Computed values

crystal & symmetry & functional & bandwidth of hyperbolic dispersion [eV] & average imaginary part of the interband relative permittivity (800–2500 nm) \\
\hline
Co3Rh4 & I4/mmm & DFT-r2SCAN & 0.00 & 57 \\
Au$_7$Bi$_2$In$_2$Sn & C2/m & DFT-r2SCAN & 0.00 & 52 \\
Ag$_3$Ba$_4$Ga & Pmm2 & DFT-r2SCAN & 0.00 & 29 \\
AuBi$_4$Mg$_{10}$ & I4/m & r²SCAN+rVV10 & 0.00 & 5.2 \\
BaBi$_3$Sn$_2$ & Pmmn & r²SCAN+rVV10 & 0.00 & 34 \\
CuMo$_2$Rh$_9$ & P4/mmm & DFT-r2SCAN & 0.00 & 83 \\
HfLi$_3$S$_6$Sc$_2$ & C2/m & DFT-r2SCAN & 0.33 & 0.09 \\
Mg3Rh2Pd & P4/mmm & DFT-r2SCAN & 0.00 & 27 \\
Ti4GeN2 & Cmcm & DFT-r2SCAN & 0.00 & 42 \\
Ba2PdIn4Ga3 & P-4m2 & DFT-r2SCAN & 0.00 & 34 \\
AgCaIn$_5$ & P4/mmm & DFT-r2SCAN & 0.00 & 46 \\
Au$_8$GaGe$_2$ & P2/m & DFT-r2SCAN & 0.00 & 54 \\
CoNi$_4$Zn$_5$ & P4/mmm & DFT-r2SCAN & 0.00 & 33 \\
Sc3NiZn8 & R3m & DFT-r2SCAN & 0.00 & 47 \\
In$_7$Ir$_2$La & I4/mmm & DFT-r2SCAN & 0.00 & 32 \\
CaSi$_2$Zn$_6$ & P4/mmm & DFT-r2SCAN & 0.00 & 39 \\
Sr2CuN & Cmcm & DFT-r2SCAN & 0.46 & 9.8 \\
Ag$_2$Ga$_2$Zn & Cmc2$_1$ & DFT-r2SCAN & 0.00 & 60 \\
Mg$_3$Ni$_2$Sc$_2$ & Cmmm & DFT-r2SCAN & 0.00 & 42 \\
NS$_3$Sc$_8$Se$_3$ & R$\bar{3}$m & DFT-r2SCAN & 0.00 & 33 \\
CaLaNiZn & Amm2 & DFT-r2SCAN & 0.00 & 47 \\
LaYNi2Ga2 & P-3m1 & DFT-r2SCAN & 0.00 & 34 \\
La$_4$O$_4$Sb$_3$ & Amm2 & DFT-r2SCAN & 1.14 & 12 \\
LaCo4Ga & P-6m2 & DFT-r2SCAN & 0.00 & 47 \\
Lu$_2$Ni$_{12}$P$_7$ & P$\bar{6}$ & DFT-r2SCAN & 0.00 & 41 \\
ordered Mg$_{0.8}$Zn$_{0.2}$In & P4/mmm & DFT-r2SCAN & 0.00 & 43 \\
Ga5Al & Cmmm & DFT-r2SCAN & 0.00 & 69 \\
Th2Ga & I4/mcm & DFT-r2SCAN & 0.00 & 73 \\
CaMnRuO6 & P312 & r²SCAN+U & 0.00 & 3.1 \\
Al$_4$PdPt$_3$Sr$_2$ & P$\bar{4}$m2 & DFT-r2SCAN & 0.00 & 42 \\
CSbV$_2$ & R$\bar{3}$m & DFT-r2SCAN & 0.00 & 49 \\
BiIn & P6$_3$/m & r²SCAN+rVV10 & 0.00 & 75 \\